DFT results

Crystal  Symmetry  Case  Theory  Remark  Result
In2Al5P4Sb3  Cm  Sn-for-In substitution (next to 4 P), Sn doping level: 10%  r²SCAN  -  net spin magnetisation per cell 1 μB; largest local magnetic moment (spin contribution) 0.167 μB
Cs-Cu-Bi compound Cs5CuBi2  R-3m  (10-10) slab, t_film = 9.3 Å  r²SCAN  -  surface energy per unit area 0.3 J m-2
gold antimonide (AuSb)  Fm-3m  neutral vacancy on the Sb sublattice, 32 atoms per supercell  AM05  -  average DOS within approximately ±0.4 eV of the Fermi level 0.488 states/eV per atom
Fe-Co-Ni compound FeCo5Ni12  Cmmm  (010) slab, t_film = 10.5 Å  GGA-PBEsol  -  surface energy per unit area 2.6 J m-2
yttrium nitride (Y4N3)  I4/mmm  (100) slab, t_film = 12.2 Å  HSE  -  WF 1.9 eV
LaCuO3  P21/c  (100) surface, 12.8 Å film  HSE  -  VBM depth below vacuum 5.4 eV
SrAu6Si  R-3m  -  MACE-MPA-0 (machine-learned potential)  without LO-TO splitting  highest phonon wavenumber at q = 0 (without LO–TO splitting) 324 1/cm
Rh-Co-Zn-Sn compound RhCoZnSn  F-43m  (110) slab, t_film = 4.3 Å  GGA-PBEsol  -  average nearest-neighbor distance 2.555 Å; slab thickness d between the centres of the outermost atoms 2.708 Å; shortest interatomic distance d_min 2.513 Å
In6Ga2TeSe7  -  neutral vacancy on the In sublattice (site 3 of 6) in a sheet, 32 atoms per supercell, pure elements as reference  HSE  doubtful: it includes the strain energy of another functional's geometry  formation energy E_f 2.6 eV
manganese rhodium cobalt germanide (MnRhCoGe)  F-43m  Ga-for-Co substitution, Ga doping level: 12.5%  r²SCAN  -  a-axis lattice constant 5.927 Å; average distance from the dopant site to its 8 nearest neighbors 2.634 Å; change in average atomic volume 1.694 %
Nb2GaC MAX phase  -  -  HSE12s  -  average DOS within approximately ±0.4 eV of the Fermi level 0.339 states/eV per atom
Ir4InSe8  F-43m  (001) surface, 15.9 Å film  r²SCAN  -  average DOS within approximately ±0.2 eV of the Fermi level 0.490 states/eV per atom
Ni-Au compound Ni8Au  I4/mmm  -  r²SCAN  -  average DOS within approximately ±0.4 eV of the Fermi level 1.182 states/eV per atom; spin polarisation near the Fermi level -75.25 %; largest local magnetic moment (spin contribution) 0.804 μB
Sr-Ag-Zn compound SrAg2Zn  R-3m  -  r²SCAN  -  a-axis lattice constant 4.574 Å; cell parameter along the c axis 16.07 Å
MgSn3O4  I4mm  -  rev-vdW-DF2  doubtful: differences from other cells or methods may come from unequal k-meshes, smearings or other settings  electron effective mass m* 0.49 m_e
Zn2In2O5  R3m  (11-20) surface, 5.2 Å film  r²SCAN  -  VBM depth below vacuum 5.5 eV
TeO3  C2/m  sheet, 3 layers  N12-SX  -  calculated minimum direct band gap 4.645 eV; directionally averaged hole effective mass (harmonic mean) 4.726 m_e
Zr-Ga compound Zr3Ga7  C2/m  (110) slab, t_film = 7.7 Å  GGA-PBEsol  -  average DOS within approximately ±0.2 eV of the Fermi level 0.418 states/eV per atom
Li3TaSSe3  R3m  neutral F interstitial defect, 32 atoms per supercell, pure elements as reference  WC  doubtful: it includes the strain energy of another functional's geometry  formation energy E_f -1.9 eV
Sc4SnC2Sb  P-6m2  -  SOGGA11  -  average DOS within approximately ±0.4 eV of the Fermi level 0.341 states/eV per atom
thallium mercury tin sulfide (Tl2HgSnS4)  C2  -  SCAN+rVV10  -  electron effective mass m* 0.46 m_e
Ta-Rh-Co-Zn compound TaRhCoZn  I-4m2  -  GGA-PBEsol  -  lowest zone-center optical phonon frequency (negative if imaginary) 141.0 1/cm
Y-Rh-Ga-Al compound YRh4Ga2Al  R-3m  (10-10) slab, t_film = 3.7 Å  r²SCAN  -  average DOS within approximately ±0.2 eV of the Fermi level 0.523 states/eV per atom
α-cristobalite BeF2  -  Cl-for-F substitution, 1 in every 16 substituted  mBEEF  doubtful: it includes the strain energy of another functional's geometry  substitutional energy 2.9 eV
Sc-Ni-Cu compound ScNi4Cu  F-43m  neutral vacancy on the Cu sublattice, 24 atoms per supercell  HSE  -  average DOS within approximately ±0.4 eV of the Fermi level 0.553 states/eV per atom
TiTaAl  -  (10-10) film, about 8 Å thick, with In for the outermost Al  GGA-PBEsol  -  WF 4.1 eV
Al6P2AsSb3  P3m1  Sn-for-Sb substitution (site 1 of 3), 1 in every 12 substituted  r²SCAN  doubtful: the moment doesn't fit the electron count, so bands are partly filled on this k-mesh  net spin magnetisation per cell 0.556 μB; largest local magnetic moment (spin contribution) 0.097 μB
Rh-Ag-Ga compound Rh2AgGa2  P4/mbm  (100) slab, t_film = 3.5 Å  GGA-PBEsol  -  surface energy per unit area 1.7 J m-2
MgScPt4Si2  Amm2  Pd substituting for Pt (site 2 of 2), 1 in 12  r2SCAN+SOC  doubtful: it includes the strain energy of another functional's geometry  substitutional energy 0.3 eV
Ru3Pt2Ni  Cm  (010) surface, 6.8 Å film  GGA-PBEsol  -  average DOS within approximately ±0.2 eV of the Fermi level 1.491 states/eV per atom; spin polarisation near the Fermi level -0.46 %; largest local magnetic moment (spin contribution) 0.817 μB
iridium palladium cobalt silicide (IrPdCo2Si2)  P4mm  -  r2SCAN+rVV10  -  volume per atom 12 Å^3/atom
manganese cobalt germanide (MnCo2Ge)  Fm-3m  As-for-Co substitution, As doping level: 6.25%  r²SCAN  -  average DOS within approximately ±0.4 eV of the Fermi level 0.372 states/eV per atom; spin polarisation near the Fermi level 35.16 %; net spin magnetisation per cell 42.14 μB; largest local magnetic moment (spin contribution) 3.362 μB